Simulation summary

* m-HfO$_{2}$, copper interstitial complexed with scandium at the hafnium position, charge -1, spin 1/2, about C1 symmetry, nucleus: Sc with 7 O at 2.11 to 2.31 Å and 1 Cu at 2.58 Å, part of the defect, 2.58 Å from the atom with the most spin: DD-PBE0 on HSE06 geometries (remark: this charge is never the stable one) net unpaired spin inside the atomic Voronoi polyhedron 0.005 electrons
* SiH$_{2}$* → SiH* + H* on Si/Ti-terminated Ti$_{5}$Si$_{3}$(0001): harmonic transition-state theory on rev-vdW-DF2 (remark: this method missed its lab check on barriers; the program warned about an electronic state; the barrier may be too low, as DFT didn't follow the whole path) log10 of the rate constant of the forward reaction in s⁻¹ at 200 °C 9.8, log10 of the rate constant of the forward reaction in s⁻¹ at 300 °C 10.5, log10 of the rate constant of the forward reaction in s⁻¹ at 400 °C 10.9, common logarithm of the rate constant of the back reaction in s⁻¹ per site, at 300 °C and unit coverages 2.6
* one additional O atom incorporated in an amorphous W$_{64}$B$_{20}$N$_{16}$ matrix, averaged over models, preferred site half filled, in equilibrium with ³O$_{2}$ as an ideal gas: RPBE on rescaled r2SCAN geometries (remark: not checked against measurements; a most stable site has a host atom moved to another place, and a lower one may have been missed; a learned potential made the glass) log₁₀[p$_{gas}$(25 °C)/bar] -60.5, log₁₀[p$_{gas}$(100 °C)/bar] -46.4, log₁₀[p$_{gas}$(400 °C)/bar] -21.5
* low quartz (SiO$_{2}$), sodium interstitial complexed with magnesium at the silicon position, charge 0, spin 1/2, about C1 symmetry, nucleus: Si with 4 O at 1.60 to 1.62 Å, 3.47 Å from the atom with the most spin: r2SCAN on HSE06 geometries (remark: the isotropic part lacks core polarization) Fermi-contact hyperfine coupling a for silicon-29 17.6 MHz, axial component b of the ²⁹Si hyperfine tensor (A∥ = a + 2b) -0.92 MHz
* AlN(10-10), with one NH2 on each top Al and one H on each top N, band of the antisymmetric Al-N stretch of NH bonded to three Al (one mode per cell) at the reacting site before the step N-H* + MoO2Cl2 → N-MoO2Cl* + HCl, 0.9 nm² cell: r2SCAN+rVV10 (remark: less sure, as it couples to atoms that were held) band position (harmonic approximation) 665 1/cm
* gallium nitride (GaN), gallium vacancy defect complexed with tin at the gallium position, charge 0, spin 1, about Cs symmetry, nucleus: Ga with 4 N at 1.88 to 1.97 Å, 3.86 Å from the atom with the most spin: DD-PBE0 on HSE06 geometries (remark: the isotropic part lacks core polarization) isotropic hyperfine parameter a(⁶⁹Ga) -6.45 MHz, axial hyperfine coupling constant b of ⁶⁹Ga (with A∥ = a + 2b) 0.17 MHz
* F_O in amorphous Ga-Zn oxide (Ga:Zn = 5:1), O site, pre-defect bonds to Ga of 1.79/1.88/1.91 Å, E$_{F}$ = E$_{C}$, vs. ½F$_{2}$ and ½O$_{2}$: HSE06 (relaxed in HSE06) (remark: a learned potential made the glass; not checked against measurements; one site in one model; it settled at another place or with other bonds) defect formation energy, q = +1 0.52 eV
* additional germanium atom in the amorphous Si$_{4}$O$_{5}$N$_{2}$ matrix, total cell charge +1, mean over cells of the lowest-energy site: DFT-r2SCAN (remark: this method missed its lab check; a learned potential made the glass; charge or spin leaves the guest in some cells) nearest-neighbor distance of Ge 1.96 angstrom
* (111) face of TiN with a full O adlayer, one-third H-capped, occupying the positions of the missing next N layer, N atom (in C12H35HfN4; bonded to 2 C and Hf) of reacted Hf(NEtMe)4 (turned into C12H35HfN4 (with H3 from the slab, on O)), surface concentration Γ = 0.62 nm⁻²: r2SCAN ΔSCF on r2SCAN+rVV10 geometries (remark: its lab check passed, but had no case like this; an idealized termination; other products may be lower) initial-state component of the N 1s binding energy shift with respect to the substrate line 0.70 eV
* a-InGaZnO$_{4}$ (6.9 OH/nm²), band of the antisymmetric Al-C stretch of CH3 bonded to Al (mixed with the skeletal bend at Al bonded to two C and two O; one mode per cell) at the reacting site before the step O-H* + O-AlMe2* → (O)2AlMe* + CH4 (earlier: AlMe3 monomer binds at O-H and loses Me as CH4), slab model with a cell area of 1.2 nm²: r2SCAN+rVV10 (remark: not checked against measurements; one small patch, and a learned potential made the glass; noisy force constants) IR band intensity per simulation cell (electric field along the surface normal) 5.0 km/mol
* reaction Ir(cyclo[CH2CH2CHCHCH2CHCHCH])(Cp)* → Ir(Cp)* + cyclo[CH2CH2CHCHCH2CHCHCH]* on Ir(100): harmonic transition-state theory on rev-vdW-DF2 (remark: this method missed its lab check on barriers; an adsorbate's ring lies on the surface, and has nearly left its metal; a much lower path may exist; an earlier saddle may be higher) log10 of the rate constant of the forward reaction in s⁻¹ at 200 °C -3.4, log10 of the rate constant of the forward reaction in s⁻¹ at 300 °C -0.5, log10 of the rate constant of the forward reaction in s⁻¹ at 400 °C 1.5
* the aqueous oxidation of the Si-Ge bond of Si(OH)F2-GeH3 (a cluster model of SiGe) by peracetic acid, 3 further explicit waters, etchant at 1 mol/L, multistep oxidation: LC-ωPBE-D3(BJ)/SMD//B3LYP-D4 (remark: this method missed its lab check; the change with temperature is unreliable; ωB97M-V's barriers for Ge and SiGe are far above those from measured etch rates) log10 of the per-bond transition state theory rate in s⁻¹ at 80 °C in 1 M etchant -0.9